First-principles data

ωB97X-D3(BJ) predicts that SiBr$_{2}$(OH)$_{2}$ + H$_{2}$O → SiBr(OH)$_{3}$ + HBr (gas-phase protonolysis) has a first reactant's reacting Si–Br bond length of 2.20 Å, a first-reactant Mayer bond order for the Si–Br bond that undergoes reaction of 1.17, a Hirshfeld atomic charge on silicon in reactant 1 of 0.43 e, a d(H–O) of the reacting bond in the second reactant of 0.96 Å and a Mayer bond order of the reacting H-O bond in the second reactant of 1.00.

DD-PBE0 on r²SCAN+rVV10 geometries gives an anatase-phase TiO$_{2}$/ZrO$_{2}$ superlattice with (001) interfaces (5 and 1 cation planes in turn, stress-free, space group C2) (remark: not checked against measurements) a theoretical VBM–CBM gap of 3.5 eV.